DFT results

formula & symmetry & theory & mean atomic volume [Å3/atom] \\
\hline
Sc2ZrN2 & Immm & r²SCAN & 14 \\